{"compound": "single Ni atom adsorbed on monolayer 1T-PtSe₂", "method": "rev-vdW-DF2", "remark": "the same calculation in r2SCAN+rVV10 missed its lab check on barriers", "surface migration energy by the hopping mechanism, easiest direction [eV]": 0.357}
{"compound": "single W adatom on one layer of pseudomorphic Cu on Ir(111)", "method": "PBEsol", "remark": "not checked against measurements; the adatom is metastable, as it's lower once it enters or rearranges the surface; it may sink or react before it hops; it's partly embedded in the top layer; the added element's arrangement is assumed", "surface migration energy by the hopping mechanism, easiest direction [eV]": 2.062, "E_exch, barrier for swapping with a top-layer atom [eV]": 0.181}
{"compound": "a single Ni adatom on Mg(0001)", "method": "RPBE", "remark": "the same calculation in r2SCAN+rVV10 missed its lab check on barriers; the adatom is metastable, as it's lower once it enters or rearranges the surface", "surface migration energy by the hopping mechanism, easiest direction [eV]": 0.064}
{"compound": "a single Ni adatom on Rh(111) under 3% of biaxial compression", "method": "RPBE", "remark": "not checked against measurements; functionals disagree on its spin", "surface migration energy by the hopping mechanism, easiest direction [eV]": 0.142}
{"compound": "single Sb atom adsorbed on monolayer 1T-HfS₂", "method": "PBEsol", "remark": "the same calculation in r2SCAN+rVV10 missed its lab check on barriers; assumes that the spin changes freely along the path", "surface migration energy by the hopping mechanism, easiest direction [eV]": 0.359}
{"compound": "one adsorbed Hf atom on the bare (101̄0) surface of AlN", "method": "HSE06//r2SCAN+rVV10", "remark": "the same calculation in r2SCAN+rVV10 missed its lab check on barriers; the adatom is metastable, as it's lower once it enters or rearranges the surface", "surface migration energy by the hopping mechanism, easiest direction [eV]": 0.990, "ΔE_hop, second easiest direction [eV]": 3.158}
{"compound": "a single Ni adatom on Pt(111) under 1.5% of biaxial tension", "method": "PBEsol", "remark": "not checked against measurements", "surface migration energy by the hopping mechanism, easiest direction [eV]": 0.258}
{"compound": "single niobium atom on the (100) face of silver", "method": "r2SCAN+rVV10", "remark": "this method missed its lab check on barriers", "surface migration energy by the hopping mechanism, easiest direction [eV]": 0.582, "E_exch, barrier for swapping with a top-layer atom [eV]": 0.565}
{"compound": "single Al adatom on Al(111) with 25% of the surface-layer atoms replaced by Ag", "method": "PBEsol", "remark": "not checked against measurements; the added element's arrangement is assumed", "surface migration energy by the hopping mechanism, easiest direction [eV]": 0.168, "E_exch, barrier for swapping with a top-layer atom [eV]": 0.432}
{"compound": "single silver atom on the (0001) face of rhenium", "method": "PBEsol", "remark": "the same calculation in r2SCAN+rVV10 missed its lab check on barriers", "surface migration energy by the hopping mechanism, easiest direction [eV]": 0.124}
{"compound": "a single S adatom on Ta(100)", "method": "PBEsol", "remark": "the same calculation in r2SCAN+rVV10 missed its lab check on barriers", "surface migration energy by the hopping mechanism, easiest direction [eV]": 1.491}
{"compound": "single Ta adatom on monolayer h-BN under 3% of biaxial tension", "method": "PBEsol", "remark": "the same calculation in r2SCAN+rVV10 missed its lab check on barriers", "surface migration energy by the hopping mechanism, easiest direction [eV]": 0.387}
{"compound": "a single O adatom on Ni(100)", "method": "RPBE", "remark": "the same calculation in r2SCAN+rVV10 missed its lab check on barriers", "surface migration energy by the hopping mechanism, easiest direction [eV]": 0.569}
{"compound": "Ge/wurtzite ZnO(101̄0) (single adatom, bare surface)", "method": "r2SCAN+rVV10", "remark": "this method missed its lab check on barriers; a lower site may have been missed; the adatom is metastable, as it's lower once it enters or rearranges the surface", "surface migration energy by the hopping mechanism, easiest direction [eV]": 0.208, "ΔE_hop, second easiest direction [eV]": 1.296}
{"compound": "lone In adatom on bare anatase TiO₂(101)", "method": "r2SCAN+rVV10", "remark": "this method missed its lab check on barriers; the search for paths was incomplete; a saddle lies slightly off the traced path", "surface migration energy by the hopping mechanism, easiest direction [eV]": 0.464, "ΔE_hop, second easiest direction [eV]": 0.944}
{"compound": "one Ga adatom on Si(111):H (one H on each surface Si)", "method": "HSE06//r2SCAN+rVV10", "remark": "the same calculation in r2SCAN+rVV10 missed its lab check on barriers; the program warned about an electronic state", "surface migration energy by the hopping mechanism, easiest direction [eV]": 0.072}
{"compound": "one Al adatom on the Ti(0001) surface biaxially compressed by 3%", "method": "r2SCAN+rVV10", "remark": "not checked against measurements; probably depends on the cell's size; the clean slab's structure differs between functionals", "surface migration energy by the hopping mechanism, easiest direction [eV]": 0.152}
{"compound": "one adsorbed Mn atom on the bare (100) surface of MgO", "method": "HSE06//r2SCAN+rVV10", "remark": "the same calculation in r2SCAN+rVV10 missed its lab check on barriers", "surface migration energy by the hopping mechanism, easiest direction [eV]": 0.590}
{"compound": "a single O adatom on Nb(110)", "method": "PBEsol", "remark": "the same calculation in r2SCAN+rVV10 missed its lab check on barriers", "surface migration energy by the hopping mechanism, easiest direction [eV]": 0.581}
{"compound": "one adsorbed Pd atom on the bare (100) surface of TaC", "method": "rev-vdW-DF2", "remark": "the same calculation in r2SCAN+rVV10 missed its lab check on barriers", "surface migration energy by the hopping mechanism, easiest direction [eV]": 0.356}
{"compound": "a single Sb adatom on bare cubic TaN(100), distorted", "method": "r2SCAN+rVV10", "remark": "this method missed its lab check on barriers; the slab's magnetism may be an artefact; a soft, vacancy-free slab, unlike the real crystal", "surface migration energy by the hopping mechanism, easiest direction [eV]": 0.340}
{"compound": "Ni/ML-MoS₂ (single adatom) at 3% biaxial tension", "method": "rev-vdW-DF2", "remark": "the same calculation in r2SCAN+rVV10 missed its lab check on barriers", "surface migration energy by the hopping mechanism, easiest direction [eV]": 0.746}
{"compound": "single vanadium atom on the (111) face of copper", "method": "RPBE", "remark": "the same calculation in r2SCAN+rVV10 missed its lab check on barriers", "surface migration energy by the hopping mechanism, easiest direction [eV]": 0.026}
{"compound": "one adsorbed Na atom on the bare (100) surface of TiN", "method": "r2SCAN+rVV10", "remark": "this method missed its lab check on barriers; the program warned about an electronic state", "surface migration energy by the hopping mechanism, easiest direction [eV]": 0.134}